compound	method	remark	E_ad at the equilibrium physisorption distance (negative means bound) [eV]
one H₂S molecule on unsupported monolayer h-BN containing a four-vacancy cluster (one N site and its three first neighbors) with substitutional O at its 6 edge sites	rev-vdW-DF2 on r2SCAN+rVV10 geometries	r2SCAN+rVV10 missed its lab check on the few such cases measured	-0.300